At the MACE-MPA-0 (machine-learned potential) level, Li2TaNbO6 [Imm2] shows a formation energy of -2.68 eV/atom.